{"formula": "ZrHf₂Se₄Te₂", "sg": "No. 12", "case": "two-dimensional crystal, 1 layer", "xc": "PBE+D3(BJ)", "work function [eV]": 4.92}